compound, symmetry, case, method, remark, result
an extra Si atom in amorphous W50Si20N30, -, "relaxed from the largest voids, mean over sites", r2SCAN, this method missed its lab check; a learned potential made the glass; the glass settled further at some sites; some hops don't start from their lowest state; single hops understate the barrier to diffusion, barrier of the easiest single hop 0.87 eV; solution energy at the easiest hop's saddle (against bulk Si) 1.53 eV
W diffusion in bulk Ru, -, -, RPBE+D4, the same calculation in r2SCAN missed its lab check, activation energy including any defect formation 5.72 eV
isolated Au adatom on Cu(111) under 3% biaxial compressive strain, -, -, RPBE, the same calculation in r2SCAN+rVV10 missed its lab check on metal adatoms, adsorption energy from the free atom (negative if bound) -2.333 eV
monoclinic ZrO2, P21/c, "Mg on Zr's site next to Nb on Zr's site, in its lowest form at each charge", HSE06, the supercell may bias an open shell's anisotropy; its two charges lie on unlike sites or axes; not checked against measurements, transition level above the valence band top at a hydrostatic volume change of -1.5% (-1/-2) 4.347 eV; transition level above the valence band top at a hydrostatic volume change of +1.5% (-1/-2) 4.256 eV; transition level above the valence band top at -2% biaxial strain in the (001) plane (-1/-2) 4.485 eV; transition level above the valence band top at +2% biaxial strain in the (001) plane (-1/-2) 4.146 eV; transition level above the valence band top at -1% strain under uniaxial stress along [100] (-1/-2) 4.339 eV; transition level above the valence band top at +1% strain under uniaxial stress along [100] (-1/-2) 4.238 eV